Li₂Si₂O₅ [Ccc2], Cd-for-Li substitution (Cd_Li), 12.5% Cd substitution | PBEsol+D3 (remark: doubtful: a missing or small moment may come from starting with too little spin, or none) | net μ_spin per cell: 0.000 Bohr magnetons | largest on-site spin moment: 0.000 Bohr magnetons
TiZrSi₄ [Amm2], Ni-for-Si substitution (Ni_Si) (site 4 of 4), on 1 of 20 sublattice sites | DFT (PBEsol) | density of states within about 0.4 eV of the Fermi energy: 0.289 states/eV per atom
Mg3AsSb [Pmm2], neutral Mg interstitial, 30-atom cell | PBE+D3 | calculated widest gap in the density of states around EF: 0.295 eV | calculated energy separation between the highest filled and lowest empty states: 0.000 eV
In₃PAsSb [P3m1] | PET-OMAD-S (machine-learned potential) | arithmetic mean of the Voigt and Reuss shear moduli: 22.98 GPa | modulus of elasticity (Hill average): 60.02 GPa | c11: 85.49 GPa | c12: 35.14 GPa | c13: 31.77 GPa | c33: 96.64 GPa
BiIn [P4/nmm], (100)-oriented surface, d_slab = 5.0 Å | PW91 | work function Φ: 4.1 eV
MoP₂ [Cmc2₁], (010)-oriented surface, d_slab = 22.5 Å | DFT (PBE) | work function Φ: 4.8 eV
BiSbS₃ [Cm], atomically thin sheet, N = 3 layers | r²SCAN+rVV10 (remark: doubtful) | E_vac − E_CBM: 5.4 eV
K₄Br₃Cl [Im-3m], O-for-Br substitution (O_Br), on 1 of 12 sublattice sites | DFT (PBEsol) (remark: doubtful) | largest on-site spin moment: 0.948 Bohr magnetons
Ag [Fm-3m], (001)-oriented surface, d_slab = 4.0 Å | DFT (PBEsol) (remark: doubtful: it includes the strain energy of another functional's geometry) | surface energy per unit area: 1.1 J m⁻²; vs experimental value: Ag (Fm-3m): mean surface energy = 1.13 J/m² (solid-vapor)
TiSn2S4Se2 [P-3m1], neutral S vacancy (next to 3 Sn), 36-atom cell, from the pure elements | PET-OMat-S+D3(BJ) (machine-learned potential) | formation energy E_f: 2.1 eV
lautite (CuAsS) [Pnma], (100)-oriented surface, d_slab = 22.9 Å | DFT (PBE) | E_vac − E_CBM: 4.3 eV
GeSiO₄ [P-42₁m], (001)-oriented surface, d_slab = 5.6 Å | DFT (PBEsol) | ionization energy: 8.0 eV